First-principles data

When MnVO3 (Cmcm, orthorhombic) is calculated with r2SCAN+U, the formation energy from the elements is -2.33 eV atom⁻¹.
When Ba2V3(PF6)F18 (R-3) is calculated with HSE06, the formation energy from the elements is -3.07 eV atom⁻¹.
We ran r2SCAN+U on Mn4VO10 (P4_2/mnm, tetragonal) and found that its max. atomic moment is 2.63 μ_B, its spontaneous magnetization is 0.00 T and its magnetic energy difference ΔE = E_other − E_FM (lowest-energy other order) is -8 meV per magnetic atom.
We ran r2SCAN+rVV10 on WP4 (Pmc2_1, orthorhombic) (no spin) and found that its crystal density is 5.87 g/cm³, its cohesive energy E_c is 4.67 eV atom⁻¹ and its DOS at E_F is 0.066 per eV per atom.